Calculated properties

fluorinated monoclinic HfO2(001), with 7.6 bridging F per nm², O atom (bonded to C) of intact adsorbed CO2, coverage 0.95 per nm²; r2SCAN on r2SCAN+rVV10 geometries (remark: one of several forms of this termination; the surface is metastable, as it has a lower form; less sure, as electrons probably drifted into a level that the hole pulls down); Q_Bader of O (final state, incl. core-hole charge): -0.57 e; Bader electrons gained by the adsorbate upon core-hole creation (overestimates the charge transfer): 0.15